Simulation summary

GGA-PBEsol predicts that cubic CuZr [Pm-3m] (+0.8% uniaxial strain along [110]) has a mean atomic volume of 16.7 Å^3/atom.
GGA-PBE gives monoclinic Al2TaNbO8 [Cm] a minimum first-shell distance around Al of 1.834 Å and a first-shell Al bond distance (max.) of 2.006 Å.
GGA-PBE predicts that tetragonal InGaBN3 [I4mm] has a computed band gap of 0.00 eV.
GGA-PBE gives a 2D sheet of Mo2S3Se (-0.75% uniaxial strain along a shortest lattice vector) (remark: doubtful) a hole effective mass mh* harmonically averaged over directions of 0.605 m_0.
GGA-PBE predicts that cubic Tl3ScF6 [Fm-3m] has a ρ of 6.255 g/cc, a mean nearest-neighbor separation of 2.350 Å, a lattice constant a of 9.359 Å and a mean Sc-site bond distance (CN = 6) of 2.029 Å.
GGA-PBEsol gives tetragonal SnSi4C5 [I-4] a lowest zone-center optical phonon frequency (negative if imaginary) of 224.1 cm⁻¹, an average ε∞ of 7.791, a long-wavelength index of refraction (isotropic average) of 2.791 and a refractive index difference ne − no of 0.014.
Stillinger-Weber (force field) predicts that Cd2STe [P3m1] (+2% biaxial strain in the (0001) plane) has a mean atomic volume of 29.9 Å^3/atom.
rVV10 gives Hg2SSe [Amm2] (at 1 GPa) a computed band gap of 0.00 eV.
DFT-LDA predicts that rhombohedral Sc2LuAlO6 [R3] has a mean atomic volume of 10.8 Å^3/atom.
MACE-MPA-0+D3(BJ) (machine-learned potential) gives Ba2SnPbO6 [Fm-3m] a mean atomic volume of 15.2 Å^3/atom.
GGA-PBE predicts that cubic InFeO3 [Pm-3m] has a bulk modulus B0 of 166 GPa.
GGA-PBE predicts that cubic LiNiGa2 [Fm-3m] has a mean atomic volume of 13.1 Å^3/atom.